Within mBEEF, CuS2Sc5Se6 (No. 160) (remark: doubtful: it includes the strain energy of another functional's geometry) is found to have an E_form of -1.70 eV/atom.